First-principles data

* TiO$_2$-II: LAK (remark: doubtful: it includes the strain energy of another functional's geometry) formation energy from the elements -3.41 eV/atom [expt.: TiO2 (phase not stated): formation enthalpy -939.7 kJ/mol (298.15 K)]
* ordered Mg$_{0.5}$Zn$_{0.5}$O (space group P3m1): DFT-r2SCAN cell volume per atom 11.8 Å³ per atom